First-principles data

We ran PBEsol ΔSCF on r2SCAN geometries on Ge on C's site next to a vacancy of C in C (Fd-3m) (charge -2, atom: C with 3 C at 1.51 to 1.53 Å and 1 Ge at 2.00 Å, 2.0 Å from the defect) (remark: such values missed their lab check) and found that its EB(C 1s) − EB(C 1s, perfect crystal) is -3.50 eV.
When a C atom (bonded to 2 O and C) of intact adsorbed EtCOOH on Mo(110) slab with a p(2×1) array of O adatoms in threefold-coordinated hollows (½ monolayer) (coverage 0.89 per nm²) is calculated with PBEsol ΔSCF on r2SCAN+rVV10 geometries (remark: not checked against measurements), the ΔBE (C 1s, adsorbate-free surface WF added) vs. C bonded to 2 O and C in EtCOOH gas is -2.23 eV.
When a C atom (in C2H5; bonded to 2 H and C, and to Ru of the surface) of reacted GaEt3 (split into C4H10Ga (on Ru) and C2H5 (on Ru)) on Ru(0001) with a quarter monolayer of atomic oxygen adsorbed at hcp hollows in a (2×2) arrangement (coverage 0.99 per nm²) is calculated with PBEsol ΔSCF on r2SCAN+rVV10 geometries (remark: not checked against measurements; other products may be lower), the core-level C 1s binding-energy shift (relative to C bonded to 2 H, C and Ga in gaseous GaEt3, after adding the adsorbate-free surface's work function) is -1.41 eV.
We ran HSE06 ΔSCF on r2SCAN+rVV10 geometries on a C atom (in C4F5; bonded to 2 F and C) of reacted hexafluorobutadiene (split into C4F5 (on N) and F (on Si)) on a-Si₃N₄ with 4.3 NH₂/nm² and 4.3 NH/nm² (coverage 0.86 per nm²) (remark: not checked against measurements; one small patch, and a learned potential made the glass; the surface is metastable, as it has a lower form; other products may be lower; less sure, as electrons probably drifted into a level that the hole pulls down) and found that its C 1s core-level shift with respect to C bound to 2 F and another C in gaseous C₄F₆ is -2.49 eV.
When a C atom (in C4H10Al; bonded to 2 H, C and Al; one of 2 alike) of the adsorbed product of the step Si-H* + AlEt3 → Si-AlEt2* + C2H6 on (2×1)-reconstructed Si(100) surface with each dimer atom capped by one H (coverage 0.85 per nm²) is calculated with HSE06 ΔSCF on r2SCAN+rVV10 geometries (remark: not checked against measurements; the product may have lower forms), the C 1s BE shift from C bound to 2 H, C and Al in gas-phase TEAl is -1.04 eV.
We ran PBEsol ΔSCF on r2SCAN+rVV10 geometries on a C atom (in C3H7Cl2Si; bonded to 3 H and C) of the adsorbed product of the step O-H* + Si(nPr)Cl3 → O-Si(nPr)Cl2* + HCl on (101) surface of α-cristobalite SiO₂ with a single-silanol density of 4.9 nm⁻² (coverage 0.61 per nm²) (remark: not checked against measurements; the product may have lower forms) and found that its core-level C 1s binding-energy shift (relative to C bonded to 3 H and C in gaseous Si(nPr)Cl3) is -0.67 eV.
We ran PBEsol ΔSCF on r2SCAN+rVV10 geometries on a C atom (in C5H5Mg; bonded to H and 2 C, and to Zn of the surface) of reacted MgCp2 (split into C5H5Mg (on O and Zn) and C5H5 (on In)) on bare amorphous InGaZnO4 (coverage 0.86 per nm²) (remark: not checked against measurements; one small patch, and a learned potential made the glass; other products may be lower) and found that its ΔEB(C 1s) relative to C bound to H, 2 C and Mg in the free Mg(C5H5)2 molecule is -0.06 eV.
We ran PBEsol ΔSCF on r2SCAN+rVV10 geometries on a C atom (in C5HF6O2; bonded to O and 2 C; one of 2 alike) of reacted hexafluoroacetylacetone (enol) (split into C5HF6O2 (on Zr) and H (on O)) on bare monoclinic ZrO2(-111) (coverage 0.75 per nm²) (remark: not checked against measurements; other products may be lower; less sure, as electrons probably drifted into a level that the hole pulls down) and found that its C 1s core-level shift (CLS) with respect to the C atom of the free Hhfac molecule that is bonded to O and 2 C and lies 1.31, 1.36 and 1.52 Å from its heavy neighbours is -1.47 eV.
We ran r2SCAN ΔSCF on r2SCAN+rVV10 geometries on a C atom (bonded to H, 2 C and Hf; one of 5 alike) of intact adsorbed HfCp(NMe2)3 on amorphous HfO2 with 6.7 OH per nm² (coverage 0.84 per nm²) (remark: not checked against measurements; one small patch, and a learned potential made the glass; at best metastable, as a reacted form is lower; a bond of the surface opens) and found that its C 1s CLS (zero at C attached to H, 2 C and Hf in gas-phase Hf(C5H5)(NMe2)3) is -0.70 eV, its initial-state part of the C 1s shift (relative to C bonded to H, 2 C and Hf in gaseous HfCp(NMe2)3) is 0.06 eV and its final-state (screening) part of the C 1s shift (relative to C bonded to H, 2 C and Hf in gaseous HfCp(NMe2)3) is -0.76 eV.
When a C atom (bonded to 2 C and O, and to N of the surface) of intact adsorbed acetylacetone (enol) on bare AlN (101̄0) substrate (coverage 1.08 per nm²) is calculated with r2SCAN ΔSCF on r2SCAN+rVV10 geometries (remark: not checked against measurements; at best metastable, as a reacted form is lower), the C 1s BE relative to C coordinated to O and 2 C in acetylacetone vapor (1.31, 1.38 and 1.49 Å from the adjacent heavy atoms) is -0.01 eV, the initial-state part of the C 1s shift (relative to C bonded to O and 2 C in gaseous Hacac, 1.31, 1.38 and 1.49 Å from its heavy neighbours) is 1.33 eV and the final-state (screening) part of the C 1s shift (relative to C bonded to O and 2 C in gaseous Hacac, 1.31, 1.38 and 1.49 Å from its heavy neighbours) is -1.34 eV.
We ran RPBE ΔSCF on r2SCAN+rVV10 geometries on a C atom (in C3H9Si; bonded to 3 H and Si; one of 3 alike) of the adsorbed product of the step SiMe3(NMe2) → SiMe3* + NMe2* on bare TiN(100) (coverage 0.86 per nm²) (remark: not checked against measurements; the product may have lower forms; the hole is probably overscreened in this small cell) and found that its C 1s core-electron binding energy shift (ΔCEBE) from C with 3 H and one Si as bonded neighbours in an isolated DMATMS molecule, adsorbate-free work function added is -1.77 eV.
We ran HSE06 ΔSCF on r2SCAN+rVV10 geometries on a C atom (in C3H9Si; bonded to 3 H and Si; one of 3 alike) of the adsorbed product of the step O-H* + SiMe3(NMe2) → O-SiMe3* + HNMe2 on amorphous Al₂O₃ with a surface OH density of 7.2 nm⁻² (coverage 0.90 per nm²) (remark: not checked against measurements; one small patch, and a learned potential made the glass; the surface is metastable, as it has a lower form; the product may have lower forms) and found that its C 1s core-electron binding energy (CEBE) relative to that of C with 3 H and one Si as bonded neighbours in the free Me3SiNMe2 molecule is -1.04 eV.
When a C atom (in C9H17N2Zr; bonded to H, 2 C and Zr; one of 5 alike) of reacted ZrCp(NMe2)3 (split into C9H17N2Zr (on Ir) and C2H6N (on Ir)) on pristine Ir(111) (coverage 0.98 per nm²) is calculated with RPBE ΔSCF on r2SCAN+rVV10 geometries (remark: not checked against measurements; other products may be lower; a charge-transfer final state, so the main line may lie higher), the core-level C 1s binding-energy shift (relative to C bonded to H, 2 C and Zr in gaseous ZrCp(NMe2)3, after adding the adsorbate-free surface's work function) is 0.25 eV.
When a C atom (bonded to 3 H and N; one of 4 alike) of intact adsorbed SiMe2(NMe2)2 on pristine Rh(111) (coverage 1.01 per nm²) is calculated with RPBE ΔSCF on r2SCAN+rVV10 geometries (remark: not checked against measurements), the C 1s core-level shift (CLS) referenced to C with 3 H and one N as neighbors in the free SiMe2(NMe2)2 molecule, with the adsorbate-free substrate's work function added is -0.33 eV.
We ran PBEsol ΔSCF on r2SCAN+rVV10 geometries on a C atom (bonded to O and Co, and to Ni of the surface; one of 2 alike) of intact adsorbed CoCp(CO)2 on bare NiAl(110) (coverage 1.08 per nm²) (remark: not checked against measurements) and found that its C 1s core-level shift (CLS) referenced to gaseous CpCo(CO)₂ (C bonded to O and Co) after addition of the adsorbate-free substrate's work function is -2.21 eV.
When a C atom (in C3H9Si; bonded to 3 H and Si; one of 3 alike) of the adsorbed product of the step SiMe3(NMe2) → SiMe3* + NMe2* on pristine Cu(111) (coverage 1.14 per nm²) is calculated with RPBE ΔSCF on r2SCAN+rVV10 geometries (remark: not checked against measurements; the product may have lower forms), the C 1s core-electron binding energy shift (ΔCEBE) from C with 3 H and one Si as bonded neighbours in an isolated DMATMS molecule, adsorbate-free work function added is -1.36 eV.